Calculated properties

BiNiBaO6 [P312] by hybrid DFT (HSE06) => spin polarization near the Fermi level -100 %, maximum local spin moment 0.180 μ_B
OsLaNaH6 [F-43m] by DFT (PBEsol) => mean atomic volume 10.6 Å³/atom
Ni2ZrSi2 [Fmmm] by SCAN => computed E_gap 0.00 eV
BaAs2B2O7 [R32] by PET-OMAD-S (machine-learned potential) => polycrystalline shear modulus in the Voigt-Reuss-Hill approximation 36.64 GPa, E_VRH 96.44 GPa, C11 185.7 GPa, C12 69.74 GPa, C13 50.33 GPa, C33 108.6 GPa